Formula, Symmetry, System, Functional, Remark, net magnetic moment μ [μB per atom]
tetragonal Fe₈Ga, I4/mmm, -, r2SCAN, -, 2.33
CuNiGe3O8, Cm, -1.5% biaxial strain in the (100) plane, HSE06, doubtful: two programs disagree under PBEsol, 0.23